First-principles data

[DFT-PBEsol] FrAu2CuTe2 in C2/m: CBM effective mass = 0.20 m0